Simulation summary

Q: What does r2SCAN give for an O atom (bonded to 1 Ga and 2 Zn; 2.73 Å from the defect) at interstitial H (charge +1; as a hydroxyl; nearest metals Ga at 2.5 Å, Zn at 2.5 Å, Ga at 2.7 Å, Ga at 3.4 Å and In at 3.4 Å) in a-InGaZnO4 model prepared by cooling at 270 K/ps (remark: such values missed their lab check; a learned potential made the glass)?
A: The quadrupole coupling C_Q of ¹⁷O is 3.61 MHz and the field-gradient asymmetry η is 0.17.